Relaxed structures from a DFT study of the reaction O-H* + ZnEt2 → O-ZnEt* + C2H6 (first ligand exchange) on hydroxylated MgO(111), with 13.1 bridging OH per nm²

They can include metastable forms, forms that only their symmetry keeps from distorting, and reference structures, such as a clean host or a free molecule. Many lattices were held, and may come from another functional. Learned potentials proposed many of the starting structures, and made any amorphous part.

A slab (4 C, 34 H, 36 Mg, 48 O and 1 Zn atoms), relaxed in r2SCAN+rVV10 with the first 36 atoms held:
123
Lattice="10.2758 0 0 -5.1379 8.8991 0 0 0 25" pbc="T T F"
H 0.854 1.482 6
H 5.992 1.482 6
H 3.423 2.966 6
H 8.561 2.966 6
H 0.854 4.449 6
H 5.992 4.449 6
H -1.714 5.932 6
H 3.423 5.932 6
H 0.854 7.415 6
H 5.992 7.415 6
H -1.714 8.898 6
H 3.424 8.898 6
O 0.855 1.48 6.954
O 5.993 1.48 6.954
O 3.424 2.963 6.954
O 8.562 2.963 6.954
O 0.855 4.446 6.954
O 5.993 4.446 6.954
O -1.714 5.929 6.954
O 3.424 5.929 6.954
O 0.855 7.412 6.954
O 5.993 7.412 6.954
O -1.714 8.896 6.954
O 3.424 8.896 6.954
Mg 2.567 1.48 8.016
Mg 7.705 1.48 8.016
Mg -0.002 2.963 8.016
Mg 5.136 2.963 8.016
Mg 2.567 4.446 8.016
Mg 7.705 4.446 8.016
Mg -0.002 5.93 8.016
Mg 5.136 5.93 8.016
Mg -2.57 7.413 8.016
Mg 2.567 7.413 8.016
Mg -0.002 8.896 8.016
Mg 5.136 8.896 8.016
O 4.278 1.479 9.231
O 9.419 1.48 9.234
O 1.71 2.962 9.231
O 6.85 2.961 9.233
O -0.857 4.447 9.232
O 4.279 4.445 9.229
O 1.712 5.932 9.236
O 6.849 5.929 9.231
O -0.859 7.412 9.23
O 4.277 7.414 9.237
O -3.431 8.896 9.235
O 1.712 8.896 9.232
Mg 0.857 1.481 10.444
Mg 5.989 1.481 10.439
Mg -1.715 2.971 10.438
Mg 3.423 2.962 10.446
Mg 0.854 4.445 10.446
Mg 5.991 4.446 10.445
Mg -1.716 5.928 10.443
Mg 3.423 5.921 10.443
Mg 0.852 7.412 10.438
Mg 5.995 7.41 10.445
Mg -1.716 8.898 10.442
Mg 3.425 8.896 10.436
O 7.715 1.47 11.649
O -0.004 2.966 11.649
O 5.137 2.959 11.644
O 2.564 4.441 11.644
O 5.137 5.926 11.64
O -2.57 7.415 11.648
O 0 8.891 11.638
O 10.263 0 11.673
O 2.564 1.477 11.655
O 7.707 4.447 11.651
O -0.001 5.931 11.655
O 2.56 7.428 11.673
Mg 6.851 0.009 12.844
Mg 9.4 1.51 12.831
Mg -0.846 7.418 12.842
Mg 4.275 7.377 12.847
Mg 4.294 1.48 12.879
Mg 1.707 2.955 12.873
Mg 6.842 2.968 12.874
Mg -0.864 4.449 12.891
Mg 4.275 4.436 12.881
Mg -3.424 5.935 12.875
Mg 1.706 5.912 12.879
Mg -3.413 8.894 12.883
O 0.805 1.447 13.945
O 6.017 1.472 13.891
O 3.411 2.943 13.93
O 8.556 2.957 13.919
O 0.85 4.432 13.93
O 5.996 4.455 13.923
O 3.418 5.915 13.894
O -1.695 5.958 13.933
O 5.974 7.432 13.921
O -1.692 8.886 13.923
O 0.919 7.429 13.985
O 3.462 8.862 14.133
H 9.468 0.087 14.546
H 6.104 1.286 14.831
H 3.361 6.051 14.843
H 0.432 7.413 14.813
H 3.444 0.045 14.877
H 0.935 1.631 14.875
H 8.516 2.876 14.87
H 3.503 2.987 14.881
H 5.981 4.372 14.875
H 0.909 4.502 14.882
H -1.76 5.917 14.886
H 5.998 7.305 14.869
Zn 2.438 8.193 15.863
H 5.148 5.981 15.979
H -0.705 7.917 16.41
H 5.676 1.25 16.493
H 2.786 5.751 16.771
C 6.152 0.326 16.855
C 4.823 6.436 16.921
C 3.315 6.707 16.919
H 5.403 7.359 17.054
C -0.086 8.233 17.264
H 5.14 5.756 17.725
H 0.339 7.315 17.689
H 6.678 0.642 17.768
H 3.019 7.008 17.934
H -0.785 8.631 18.012

A slab (4 C, 34 H, 36 Mg, 48 O and 1 Zn atoms), relaxed in r2SCAN+rVV10 with the first 36 atoms held:
123
Lattice="10.2758 0 0 -5.1379 8.8991 0 0 0 25" pbc="T T F"
H 0.854 1.482 6
H 5.992 1.482 6
H 3.423 2.966 6
H 8.561 2.966 6
H 0.854 4.449 6
H 5.992 4.449 6
H -1.714 5.932 6
H 3.423 5.932 6
H 0.854 7.415 6
H 5.992 7.415 6
H -1.714 8.898 6
H 3.424 8.898 6
O 0.855 1.48 6.954
O 5.993 1.48 6.954
O 3.424 2.963 6.954
O 8.562 2.963 6.954
O 0.855 4.446 6.954
O 5.993 4.446 6.954
O -1.714 5.929 6.954
O 3.424 5.929 6.954
O 0.855 7.412 6.954
O 5.993 7.412 6.954
O -1.714 8.896 6.954
O 3.424 8.896 6.954
Mg 2.567 1.48 8.016
Mg 7.705 1.48 8.016
Mg -0.002 2.963 8.016
Mg 5.136 2.963 8.016
Mg 2.567 4.446 8.016
Mg 7.705 4.446 8.016
Mg -0.002 5.93 8.016
Mg 5.136 5.93 8.016
Mg -2.57 7.413 8.016
Mg 2.567 7.413 8.016
Mg -0.002 8.896 8.016
Mg 5.136 8.896 8.016
O 4.278 1.48 9.229
O 9.417 1.479 9.232
O 1.71 2.964 9.23
O 6.848 2.962 9.231
O -0.86 4.445 9.229
O 4.279 4.447 9.231
O 1.712 5.932 9.233
O 6.848 5.929 9.232
O -0.859 7.413 9.23
O 4.281 7.413 9.232
O -3.428 8.896 9.232
O 1.712 8.894 9.233
Mg 0.857 1.478 10.439
Mg 5.988 1.48 10.437
Mg 3.419 2.959 10.436
Mg 8.558 2.967 10.437
Mg 0.85 4.445 10.437
Mg 5.995 4.449 10.439
Mg 3.423 5.931 10.436
Mg -4.276 7.412 10.443
Mg 0.849 7.413 10.443
Mg 3.423 8.894 10.437
Mg -1.713 5.936 10.451
Mg -1.714 8.889 10.451
O 5.134 0.003 11.638
O -0.007 2.959 11.646
O 5.131 2.966 11.643
O -0.004 5.923 11.635
O 2.562 1.482 11.65
O 7.701 1.475 11.65
O 2.563 4.449 11.65
O 7.701 4.446 11.653
O 5.136 5.925 11.653
O -2.57 7.411 11.656
O 2.591 7.412 11.662
O 5.135 8.898 11.654
Mg 9.4 1.481 12.832
Mg 4.262 4.442 12.83
Mg 1.675 5.926 12.849
Mg 4.299 7.411 12.849
Mg 4.272 1.482 12.865
Mg 1.695 2.951 12.872
Mg 6.832 2.974 12.865
Mg -0.865 4.443 12.869
Mg -3.414 5.936 12.883
Mg -0.803 7.412 12.925
Mg -3.419 8.887 12.878
Mg 1.675 8.896 12.857
O 3.418 0.006 13.922
O 0.811 1.455 13.934
O 5.984 1.499 13.916
O 8.543 2.943 13.917
O 3.409 2.979 13.92
O 0.846 4.429 13.919
O 5.948 4.469 13.935
O -1.712 5.916 13.936
O 5.981 7.41 13.927
O 3.403 5.969 14.008
O 0.905 7.409 13.953
O 3.403 8.851 14.012
H 8.991 0.276 14.795
H 3.869 5.646 14.782
H 6.021 1.43 14.868
H 0.949 1.543 14.876
H 3.466 2.932 14.873
H -1.692 2.992 14.87
H 6.097 4.385 14.876
H 0.87 4.556 14.865
H -1.567 5.985 14.878
H 5.991 7.394 14.883
H -1.636 8.893 14.873
Zn 2.151 7.392 15.283
H -0.036 8.891 16.166
H -2.046 7.367 16.492
H 4.807 6.35 16.629
H 4.936 8.105 16.621
H 3.824 0.798 17.102
C 4.445 7.261 17.125
C 2.918 7.382 17.076
C -0.597 8.869 17.106
H -0.567 6.707 17.204
C -1.292 7.524 17.271
H 2.616 8.3 17.598
H 2.473 6.566 17.66
H 5.25 0.152 17.917
H 4.839 7.235 18.149
H -1.799 7.445 18.236

A slab (4 C, 34 H, 36 Mg, 48 O and 1 Zn atoms), relaxed in r2SCAN+rVV10 with the first 36 atoms held:
123
Lattice="10.2758 0 0 -5.1379 8.8991 0 0 0 25" pbc="T T F"
H 0.854 1.482 6
H 5.992 1.482 6
H 3.423 2.966 6
H 8.561 2.966 6
H 0.854 4.449 6
H 5.992 4.449 6
H -1.714 5.932 6
H 3.423 5.932 6
H 0.854 7.415 6
H 5.992 7.415 6
H -1.715 8.898 6
H 3.424 8.898 6
O 0.855 1.48 6.954
O 5.993 1.48 6.954
O 3.424 2.963 6.954
O 8.562 2.963 6.954
O 0.855 4.446 6.954
O 5.993 4.446 6.954
O -1.714 5.929 6.954
O 3.424 5.929 6.954
O 0.855 7.412 6.954
O 5.993 7.412 6.954
O -1.714 8.896 6.954
O 3.424 8.896 6.954
Mg 2.567 1.48 8.017
Mg 7.705 1.48 8.017
Mg -0.002 2.963 8.017
Mg 5.136 2.963 8.017
Mg 2.567 4.446 8.017
Mg 7.705 4.446 8.017
Mg -0.002 5.93 8.017
Mg 5.136 5.93 8.017
Mg -2.57 7.413 8.017
Mg 2.567 7.413 8.017
Mg -0.002 8.896 8.017
Mg 5.136 8.896 8.017
O 4.281 1.48 9.233
O 9.417 1.48 9.233
O 1.711 2.963 9.233
O 6.849 2.962 9.234
O -0.858 4.446 9.233
O 4.28 4.446 9.233
O 1.711 5.93 9.234
O 6.848 5.929 9.232
O -0.857 7.413 9.233
O 4.279 7.412 9.234
O -3.427 8.896 9.231
O 1.711 8.896 9.235
Mg 0.854 1.48 10.441
Mg 5.993 1.479 10.446
Mg 3.424 2.963 10.443
Mg 8.561 2.962 10.444
Mg 0.854 4.446 10.444
Mg 5.992 4.445 10.442
Mg -1.714 5.928 10.44
Mg 3.421 5.929 10.444
Mg 0.856 7.413 10.445
Mg 5.992 7.413 10.438
Mg -1.713 8.898 10.439
Mg 3.423 8.896 10.446
O 2.569 1.481 11.649
O -2.57 7.412 11.643
O 5.139 8.895 11.648
O 5.135 0 11.655
O 7.706 1.478 11.658
O -0.002 2.962 11.653
O 5.137 2.964 11.654
O 2.566 4.446 11.653
O 7.704 4.445 11.651
O -0.003 5.926 11.652
O 5.135 5.93 11.651
O 2.564 7.412 11.659
Mg -0.855 1.481 12.87
Mg 4.278 1.479 12.875
Mg 1.711 2.962 12.867
Mg 6.849 2.963 12.872
Mg -0.86 4.446 12.871
Mg 4.28 4.445 12.867
Mg 1.709 5.926 12.878
Mg 6.848 5.93 12.861
Mg -0.861 7.411 12.855
Mg 4.281 7.412 12.865
Mg -3.425 8.896 12.856
Mg 1.711 8.896 12.883
O 0.86 1.475 13.926
O 5.99 1.481 13.936
O 3.422 2.963 13.929
O 8.562 2.962 13.932
O 0.853 4.443 13.933
O 5.993 4.448 13.929
O -1.718 5.933 13.923
O 3.427 5.928 13.93
O -4.28 7.416 13.926
O 0.856 7.408 13.928
O -1.716 8.888 13.928
O 3.425 8.898 13.928
H 0.912 1.469 14.879
H 6.002 1.524 14.889
H -1.712 2.981 14.887
H 3.439 2.976 14.884
H 0.847 4.409 14.888
H 5.987 4.478 14.883
H -1.763 5.948 14.876
H 3.414 5.899 14.884
H -4.221 7.422 14.879
H 0.666 7.454 14.861
H 3.593 8.843 14.866
H -1.787 8.887 14.88
H 4.426 7.387 16.182
H -0.153 8.801 16.205
H -0.264 6.217 16.321
H -0.571 1.056 16.357
Zn 2.137 8.085 16.953
H -1.617 6.997 17.143
C 4.071 7.936 17.063
C 0.203 8.228 17.072
H 0.759 0.253 17.192
C 9.944 0.38 17.185
C -0.525 6.878 17.156
H 4.308 7.304 17.929
H -0.037 8.835 17.954
H 9.677 0.903 18.109
H -0.274 6.342 18.076

A slab (4 C, 34 H, 36 Mg, 48 O and 1 Zn atoms), relaxed in r2SCAN+rVV10 with the first 36 atoms held:
123
Lattice="10.2758 0 0 -5.1379 8.8991 0 0 0 25" pbc="T T F"
H 0.854 1.482 6
H 5.992 1.482 6
H 3.423 2.966 6
H 8.561 2.966 6
H 0.854 4.449 6
H 5.992 4.449 6
H -1.714 5.932 6
H 3.423 5.932 6
H 0.854 7.415 6
H 5.992 7.415 6
H -1.715 8.898 6
H 3.424 8.898 6
O 0.855 1.48 6.954
O 5.993 1.48 6.954
O 3.424 2.963 6.954
O 8.562 2.963 6.954
O 0.855 4.446 6.954
O 5.993 4.446 6.954
O -1.714 5.929 6.954
O 3.424 5.929 6.954
O 0.855 7.412 6.954
O 5.993 7.412 6.954
O -1.714 8.896 6.954
O 3.424 8.896 6.954
Mg 2.567 1.48 8.017
Mg 7.705 1.48 8.017
Mg -0.002 2.963 8.017
Mg 5.136 2.963 8.017
Mg 2.567 4.446 8.017
Mg 7.705 4.446 8.017
Mg -0.002 5.93 8.017
Mg 5.136 5.93 8.017
Mg -2.57 7.413 8.017
Mg 2.567 7.413 8.017
Mg -0.002 8.896 8.017
Mg 5.136 8.896 8.017
O 4.28 1.48 9.233
O 9.418 1.48 9.234
O 1.711 2.963 9.233
O 6.849 2.962 9.233
O -0.858 4.446 9.233
O 4.279 4.446 9.233
O 1.711 5.93 9.235
O 6.849 5.929 9.231
O -0.857 7.413 9.233
O 4.278 7.413 9.234
O -3.427 8.897 9.231
O 1.711 8.896 9.235
Mg 0.855 1.48 10.441
Mg 5.992 1.479 10.446
Mg 3.423 2.963 10.444
Mg 8.561 2.963 10.443
Mg 0.855 4.446 10.444
Mg 5.991 4.444 10.44
Mg -1.714 5.928 10.439
Mg 3.422 5.93 10.446
Mg 0.856 7.414 10.446
Mg 5.993 7.413 10.439
Mg -1.713 8.897 10.44
Mg 3.422 8.896 10.445
O 7.703 4.443 11.649
O 5.137 5.931 11.647
O -2.568 7.413 11.642
O 5.135 0 11.655
O 2.567 1.479 11.653
O 7.706 1.478 11.656
O -0.002 2.962 11.653
O 5.136 2.963 11.652
O 2.566 4.445 11.653
O -0.004 5.926 11.653
O 2.564 7.417 11.663
O 5.139 8.894 11.651
Mg 4.28 1.478 12.874
Mg 9.419 1.48 12.862
Mg 1.71 2.961 12.871
Mg 6.847 2.964 12.87
Mg -0.861 4.444 12.872
Mg 4.279 4.443 12.867
Mg 1.707 5.925 12.879
Mg 6.846 5.927 12.853
Mg -0.861 7.409 12.855
Mg 4.283 7.411 12.868
Mg -3.423 8.895 12.862
Mg 1.712 8.896 12.887
O 0.852 1.471 13.929
O 5.99 1.481 13.935
O 3.422 2.959 13.931
O 8.56 2.957 13.929
O 0.85 4.439 13.933
O 5.993 4.448 13.93
O -1.72 5.93 13.92
O 3.423 5.924 13.913
O -4.276 7.41 13.924
O 0.854 7.404 13.932
O -1.711 8.886 13.932
O 3.428 8.894 13.942
H 3.391 0 14.887
H 8.752 0.053 14.877
H 0.875 1.511 14.883
H 6.028 1.543 14.887
H -1.712 2.979 14.883
H 3.438 2.954 14.886
H 0.857 4.466 14.888
H 5.947 4.473 14.883
H -1.81 5.925 14.87
H 3.458 5.973 14.865
H -4.156 7.404 14.872
H 0.635 7.5 14.856
H 4.541 7.263 16.094
H 0.105 8.895 16.2
H -0.615 6.422 16.403
H 3.72 4.882 16.55
Zn 2.188 7.643 16.893
C 4.02 7.01 17.024
C 0.355 8.27 17.067
C -0.677 7.145 17.224
H -1.709 7.523 17.245
C 4.174 5.51 17.324
H 5.228 5.212 17.396
H 4.509 7.594 17.815
H 5.451 0.04 17.937
H -0.524 6.585 18.152
H 3.699 5.235 18.271

A slab (4 C, 34 H, 36 Mg, 48 O and 1 Zn atoms), relaxed in r2SCAN+rVV10 with the first 36 atoms held:
123
Lattice="10.2758 0 0 -5.1379 8.8991 0 0 0 25" pbc="T T F"
H 0.854 1.482 6
H 5.992 1.482 6
H 3.423 2.966 6
H 8.561 2.966 6
H 0.854 4.449 6
H 5.992 4.449 6
H -1.714 5.932 6
H 3.423 5.932 6
H 0.854 7.415 6
H 5.992 7.415 6
H -1.715 8.898 6
H 3.424 8.898 6
O 0.855 1.48 6.954
O 5.993 1.48 6.954
O 3.424 2.963 6.954
O 8.562 2.963 6.954
O 0.855 4.446 6.954
O 5.993 4.446 6.954
O -1.714 5.929 6.954
O 3.424 5.929 6.954
O 0.855 7.412 6.954
O 5.993 7.412 6.954
O -1.714 8.896 6.954
O 3.424 8.896 6.954
Mg 2.567 1.48 8.017
Mg 7.705 1.48 8.017
Mg -0.002 2.963 8.017
Mg 5.136 2.963 8.017
Mg 2.567 4.446 8.017
Mg 7.705 4.446 8.017
Mg -0.002 5.93 8.017
Mg 5.136 5.93 8.017
Mg -2.57 7.413 8.017
Mg 2.567 7.413 8.017
Mg -0.002 8.896 8.017
Mg 5.136 8.896 8.017
O 4.278 1.481 9.233
O 9.419 1.48 9.235
O 1.711 2.963 9.235
O 6.849 2.962 9.235
O -0.858 4.447 9.233
O 4.279 4.445 9.233
O 1.712 5.931 9.237
O 6.849 5.929 9.233
O -0.858 7.412 9.233
O 4.28 7.413 9.236
O -3.429 8.896 9.238
O 1.712 8.895 9.234
Mg 0.859 1.481 10.445
Mg 5.988 1.479 10.443
Mg -1.716 2.972 10.438
Mg 3.423 2.961 10.447
Mg 0.854 4.448 10.448
Mg 5.991 4.446 10.443
Mg -1.714 5.93 10.446
Mg 3.422 5.923 10.442
Mg 0.852 7.412 10.447
Mg 5.996 7.411 10.445
Mg -1.714 8.896 10.446
Mg 3.425 8.894 10.436
O 5.137 0.001 11.641
O -0.004 2.967 11.65
O 5.135 5.923 11.641
O 10.263 0.001 11.672
O 2.563 1.478 11.66
O 7.712 1.472 11.654
O 5.137 2.96 11.654
O 2.565 4.444 11.655
O 7.705 4.446 11.653
O -0.001 5.929 11.653
O -2.572 7.414 11.651
O 2.575 7.42 11.665
Mg 9.398 1.517 12.825
Mg 4.272 7.378 12.842
Mg 6.863 0.002 12.854
Mg 4.291 1.474 12.885
Mg 1.705 2.953 12.876
Mg 6.841 2.975 12.874
Mg 4.273 4.434 12.874
Mg -0.864 4.457 12.888
Mg 1.705 5.916 12.89
Mg 6.846 5.934 12.874
Mg -0.85 7.415 12.867
Mg -3.418 8.89 12.883
O 0.8 1.445 13.945
O 6.022 1.474 13.911
O 3.411 2.947 13.934
O 8.554 2.961 13.918
O 0.847 4.427 13.936
O 5.982 4.456 13.929
O -1.718 5.943 13.931
O 3.419 5.92 13.927
O 0.881 7.424 13.899
O 5.965 7.424 13.919
O -1.708 8.892 13.933
O 3.472 8.877 14.132
H 9.509 0.093 14.482
H 0.787 7.565 14.842
H 6.09 1.396 14.862
H 0.936 1.607 14.878
H 8.554 2.896 14.872
H 3.479 2.98 14.887
H 6.01 4.435 14.884
H 0.876 4.507 14.888
H 3.553 5.944 14.875
H -1.713 5.954 14.886
H 5.971 7.32 14.87
H -1.702 8.871 14.888
H 5.434 0.163 16.122
Zn 2.831 8.201 16.053
H 4.832 6.536 16.433
H 0.142 6.541 16.522
H 5.344 8.204 16.59
C 4.526 7.509 16.849
C 1.007 8.549 16.783
C 0.345 7.268 17.32
H 6.297 0.339 17.626
H -0.612 7.46 17.823
H 0.99 6.759 18.044
C 4.436 7.394 18.376
H 3.672 6.669 18.675
H 5.377 7.083 18.848
H 4.152 8.349 18.831

A slab (4 C, 34 H, 36 Mg, 48 O and 1 Zn atoms), relaxed in r2SCAN+rVV10 with the first 36 atoms held:
123
Lattice="10.2758 0 0 -5.1379 8.8991 0 0 0 25" pbc="T T F"
H 0.854 1.482 6
H 5.992 1.482 6
H 3.423 2.966 6
H 8.561 2.966 6
H 0.854 4.449 6
H 5.992 4.449 6
H -1.714 5.932 6
H 3.423 5.932 6
H 0.854 7.415 6
H 5.992 7.415 6
H -1.714 8.898 6
H 3.424 8.898 6
O 0.855 1.48 6.954
O 5.993 1.48 6.954
O 3.424 2.963 6.954
O 8.562 2.963 6.954
O 0.855 4.446 6.954
O 5.993 4.446 6.954
O -1.714 5.929 6.954
O 3.424 5.929 6.954
O 0.855 7.412 6.954
O 5.993 7.412 6.954
O -1.714 8.896 6.954
O 3.424 8.896 6.954
Mg 2.567 1.48 8.016
Mg 7.705 1.48 8.016
Mg -0.002 2.963 8.016
Mg 5.136 2.963 8.016
Mg 2.567 4.446 8.016
Mg 7.705 4.446 8.016
Mg -0.002 5.93 8.016
Mg 5.136 5.93 8.016
Mg -2.57 7.413 8.016
Mg 2.567 7.413 8.016
Mg -0.002 8.896 8.016
Mg 5.136 8.896 8.016
O 4.28 1.48 9.232
O 9.417 1.481 9.231
O 1.712 2.965 9.235
O 6.849 2.962 9.232
O -0.859 4.446 9.231
O 4.279 4.445 9.233
O 1.711 5.929 9.235
O 6.846 5.929 9.233
O -0.859 7.414 9.23
O 4.278 7.411 9.232
O -3.427 8.897 9.231
O 1.712 8.894 9.235
Mg 0.853 1.479 10.444
Mg 5.994 1.479 10.446
Mg 3.422 2.959 10.441
Mg 8.562 2.962 10.445
Mg 0.851 4.443 10.44
Mg 6 4.443 10.436
Mg -1.715 5.93 10.442
Mg 3.423 5.927 10.434
Mg 0.848 7.418 10.439
Mg 5.994 7.415 10.442
Mg -1.717 8.896 10.446
Mg 3.425 8.898 10.444
O 0 2.963 11.649
O 5.14 2.961 11.646
O -0.006 5.932 11.637
O -2.573 7.412 11.647
O 5.134 8.894 11.641
O 2.567 1.483 11.655
O 7.705 1.477 11.655
O 7.705 4.446 11.65
O 2.575 4.452 11.668
O 5.125 5.926 11.651
O 2.573 7.404 11.664
O -0.002 8.897 11.652
Mg 4.322 4.442 12.826
Mg 1.682 5.956 12.829
Mg 6.842 0.007 12.889
Mg 4.274 1.487 12.872
Mg 9.416 1.468 12.872
Mg 1.701 2.955 12.877
Mg 6.86 2.963 12.883
Mg -0.852 4.445 12.871
Mg -3.414 5.93 12.874
Mg -0.865 7.423 12.874
Mg 4.274 7.394 12.855
Mg -3.438 8.887 12.878
O 3.413 0.013 13.929
O 0.849 1.474 13.931
O 5.981 1.494 13.931
O -1.7 2.957 13.928
O 3.419 3.018 13.94
O 0.884 4.464 13.916
O 5.998 4.45 13.918
O -1.701 5.93 13.929
O 0.85 7.42 13.917
O 5.971 7.392 13.895
O 3.42 8.859 13.926
O 3.383 5.872 14.12
H 2.971 5.052 14.442
H 5.87 7.402 14.845
H 8.714 0.005 14.87
H 6.024 1.436 14.883
H 0.851 1.489 14.886
H 3.493 2.835 14.876
H -1.713 2.976 14.883
H 0.771 4.516 14.865
H 5.935 4.49 14.87
H -1.732 5.94 14.884
H 0.863 7.303 14.867
H -1.734 8.833 14.882
Zn 3.231 6.67 16.088
H 5.116 8.552 16.177
H 0.714 5.956 16.367
H 6.342 6.291 16.446
H 1.805 4.612 16.614
C 1.67 5.683 16.842
C 4.729 7.751 16.823
C 5.894 6.852 17.277
H 4.334 8.271 17.706
H -3.568 7.413 17.756
H 5.556 6.105 18.004
C 1.542 5.858 18.359
H 1.37 6.905 18.627
H 0.72 5.275 18.795
H 2.458 5.554 18.875

A slab (2 C, 28 H, 36 Mg, 48 O and 1 Zn atoms), relaxed in r2SCAN+rVV10 with the first 36 atoms held:
115
Lattice="10.2758 0 0 -5.1379 8.8991 0 0 0 25" pbc="T T F"
H 0.854 1.482 6
H 5.992 1.482 6
H 3.423 2.966 6
H 8.561 2.966 6
H 0.854 4.449 6
H 5.992 4.449 6
H -1.714 5.932 6
H 3.423 5.932 6
H 0.854 7.415 6
H 5.992 7.415 6
H -1.715 8.898 6
H 3.424 8.898 6
O 0.855 1.48 6.954
O 5.993 1.48 6.954
O 3.424 2.963 6.954
O 8.562 2.963 6.954
O 0.855 4.446 6.954
O 5.993 4.446 6.954
O -1.714 5.929 6.954
O 3.424 5.929 6.954
O 0.855 7.412 6.954
O 5.993 7.412 6.954
O -1.714 8.896 6.954
O 3.424 8.896 6.954
Mg 2.567 1.48 8.017
Mg 7.705 1.48 8.017
Mg -0.002 2.963 8.017
Mg 5.136 2.963 8.017
Mg 2.567 4.446 8.017
Mg 7.705 4.446 8.017
Mg -0.002 5.93 8.017
Mg 5.136 5.93 8.017
Mg -2.57 7.413 8.017
Mg 2.567 7.413 8.017
Mg -0.002 8.896 8.017
Mg 5.136 8.896 8.017
O 4.28 1.48 9.235
O 9.417 1.479 9.234
O 1.711 2.961 9.231
O 6.849 2.963 9.234
O -0.857 4.446 9.234
O 4.28 4.446 9.23
O 1.712 5.932 9.234
O 6.851 5.928 9.232
O -0.857 7.412 9.234
O 4.278 7.414 9.234
O -3.427 8.896 9.232
O 1.71 8.897 9.234
Mg 3.424 0 10.442
Mg 0.86 1.479 10.439
Mg 5.989 1.486 10.445
Mg 8.558 2.965 10.443
Mg 0.857 4.442 10.441
Mg -1.716 5.925 10.44
Mg 3.426 5.925 10.443
Mg 0.857 7.413 10.439
Mg 5.995 7.409 10.44
Mg 3.422 8.895 10.439
Mg 3.429 2.968 10.453
Mg 5.987 4.444 10.452
O -0.001 2.958 11.648
O 2.564 4.441 11.638
O 5.142 5.93 11.638
O -2.566 7.411 11.648
O 2.568 1.477 11.657
O 7.708 1.482 11.656
O 5.136 2.964 11.658
O 7.708 4.444 11.657
O 0.004 5.928 11.654
O 2.555 7.434 11.664
O -0.004 8.893 11.657
O 5.135 8.89 11.652
Mg -0.846 1.466 12.834
Mg -0.852 7.396 12.834
Mg 6.84 0.011 12.854
Mg 4.282 1.493 12.882
Mg 1.713 2.956 12.873
Mg 6.837 2.969 12.885
Mg -0.859 4.429 12.874
Mg 4.252 4.496 12.923
Mg 1.728 5.899 12.856
Mg 6.854 5.924 12.871
Mg 4.298 7.384 12.854
Mg -3.41 8.887 12.874
O 0.848 1.457 13.923
O 5.999 1.47 13.929
O 8.563 2.915 13.936
O 3.417 2.961 13.935
O 0.845 4.43 13.921
O 5.998 4.452 13.936
O -1.692 5.926 13.921
O -4.265 7.412 13.921
O -1.672 8.869 13.936
O 3.399 5.972 13.953
O 0.904 7.414 14.016
O 3.4 8.859 14.011
H 8.571 0.516 14.793
H 0.396 7.647 14.796
H 3.316 0.047 14.877
H 0.838 1.5 14.878
H 5.983 1.48 14.884
H -1.692 3.09 14.875
H 3.411 3.087 14.883
H 0.951 4.507 14.867
H 5.89 4.525 14.883
H -1.749 5.963 14.874
H 5.887 7.364 14.867
Zn 2.797 7.032 15.303
H 7.261 0.93 16.598
H 0.645 8.879 16.673
C 6.769 0.11 17.138
C 2.459 7.719 17.095
H 3.42 7.893 17.598
H 1.961 6.95 17.7
H 6.589 0.468 18.159

A slab (2 C, 28 H, 36 Mg, 48 O and 1 Zn atoms), relaxed in r2SCAN+rVV10 with the first 36 atoms held:
115
Lattice="10.2758 0 0 -5.1379 8.8991 0 0 0 25" pbc="T T F"
H 0.854 1.482 6
H 5.992 1.482 6
H 3.423 2.966 6
H 8.561 2.966 6
H 0.854 4.449 6
H 5.992 4.449 6
H -1.714 5.932 6
H 3.423 5.932 6
H 0.854 7.415 6
H 5.992 7.415 6
H -1.715 8.898 6
H 3.424 8.898 6
O 0.855 1.48 6.954
O 5.993 1.48 6.954
O 3.424 2.963 6.954
O 8.562 2.963 6.954
O 0.855 4.446 6.954
O 5.993 4.446 6.954
O -1.714 5.929 6.954
O 3.424 5.929 6.954
O 0.855 7.412 6.954
O 5.993 7.412 6.954
O -1.714 8.896 6.954
O 3.424 8.896 6.954
Mg 2.567 1.48 8.017
Mg 7.705 1.48 8.017
Mg -0.002 2.963 8.017
Mg 5.136 2.963 8.017
Mg 2.567 4.446 8.017
Mg 7.705 4.446 8.017
Mg -0.002 5.93 8.017
Mg 5.136 5.93 8.017
Mg -2.57 7.413 8.017
Mg 2.567 7.413 8.017
Mg -0.002 8.896 8.017
Mg 5.136 8.896 8.017
O 4.278 1.481 9.231
O 9.418 1.479 9.233
O 1.711 2.963 9.233
O 6.848 2.963 9.233
O -0.86 4.445 9.231
O 4.279 4.447 9.234
O 1.712 5.931 9.233
O 6.849 5.93 9.234
O -0.858 7.413 9.23
O 4.282 7.413 9.233
O -3.427 8.896 9.235
O 1.712 8.894 9.234
Mg 0.858 1.478 10.442
Mg 5.987 1.481 10.439
Mg 3.42 2.96 10.44
Mg 8.558 2.967 10.438
Mg 0.851 4.445 10.44
Mg 5.995 4.448 10.442
Mg 3.424 5.931 10.439
Mg -4.276 7.413 10.445
Mg 0.85 7.412 10.443
Mg 3.424 8.893 10.438
Mg -1.713 5.935 10.451
Mg -1.714 8.89 10.451
O 5.133 0.003 11.638
O -0.006 2.96 11.647
O 5.131 2.966 11.648
O -0.004 5.924 11.638
O 2.564 1.48 11.657
O 7.701 1.477 11.65
O 7.702 4.446 11.656
O 2.563 4.45 11.654
O 5.136 5.928 11.657
O -2.568 7.413 11.658
O 2.59 7.412 11.662
O 5.137 8.897 11.656
Mg 9.4 1.482 12.832
Mg 4.263 4.445 12.838
Mg 4.272 1.482 12.871
Mg 1.695 2.954 12.875
Mg 6.834 2.972 12.872
Mg -0.865 4.444 12.871
Mg -3.414 5.935 12.881
Mg 1.676 5.929 12.856
Mg -0.803 7.413 12.92
Mg 4.296 7.413 12.855
Mg -3.416 8.889 12.884
Mg 1.676 8.898 12.851
O 3.422 0.004 13.938
O 0.811 1.457 13.934
O 5.983 1.495 13.919
O 8.547 2.945 13.921
O 3.409 2.981 13.923
O 0.845 4.431 13.921
O 5.953 4.469 13.934
O -1.714 5.922 13.937
O 5.982 7.412 13.931
O 3.403 5.971 14.01
O 0.901 7.413 13.954
O 3.4 8.858 14.002
H 8.99 0.274 14.788
H 3.84 5.664 14.807
H 6.001 1.373 14.867
H 0.922 1.537 14.88
H 3.446 2.944 14.877
H -1.675 2.977 14.875
H 6.086 4.369 14.875
H 0.871 4.559 14.868
H -1.574 5.978 14.88
H -4.225 7.391 14.884
H -1.597 8.848 14.885
Zn 2.131 7.438 15.294
H 4.862 8.383 16.5
H 8.803 0.667 17.017
C 2.936 7.501 17.068
C 4.042 8.553 17.209
H 3.347 6.51 17.311
H 2.167 7.682 17.828
H 4.492 8.571 18.21
